Fe2Co2PtNi (10-10) [P-3m1, trigonal], film thickness 14.0 Å / WC (remark: doubtful: it includes the strain energy of another functional's geometry) / γ_surf 2.42 J m-2